Computed values

[MACE-MPA-0 (machine-learned potential)] GaNb6Ti (Amm2, no. 38): G_VRH = 37.00 GPa, Young's modulus (Voigt–Reuss–Hill average) = 103.0 GPa, isotropic Poisson ratio (VRH) = 0.392, longitudinal sound velocity vl (polycrystalline) = 5.128 km s⁻¹, transverse acoustic velocity vT in polycrystalline form = 2.158 km s⁻¹, Debye temperature from elastic constants = 279.1 K
[HSE06] pyrochlore Ta2Ca2O7, -1% [110] uniaxial strain: theoretical Eg = 3.76 eV
[PBEsol] MnNiBa6 (P-31c, no. 163) (remark: not the ground state; without LO-TO splitting): highest optical phonon frequency at Γ = 118 cm^-1
[r2SCAN] ZnPt5P (P4/mmm, no. 123), at p = 10 GPa: mean atomic volume = 14.5 Å³/atom
[PBEsol] Co5Cr (P4/mmm, no. 123) (remark: doubtful): energy relative to the Cmmm phase = 14.16 meV per atom
[r2SCAN] HgCuAgGeTe4 (P1, no. 1): mean density of states in a window of roughly ±0.4 eV centred on EF = 0.246 states/eV per atom
[r2SCAN] Sn2La2O7 (Fd-3m, no. 227), -1% [001] uniaxial strain: mh* (harmonic average over directions) = 1.021 m_0, energy relative to the unstrained structure = 0.898 meV per atom, σ_uniaxial (tensile > 0) = -2.040 GPa
[CHGNet 0.3.0 (machine-learned potential)] Co3Ti (I4/mmm, no. 139): compression modulus = 154 GPa